Compound	Space group	Case	Theory	DOS near EF (about ±0.2 eV) [states/eV per atom]
Au2Cu3	R-3m	(0001) facet, film 10.7 angstroms in thickness	r2SCAN	0.268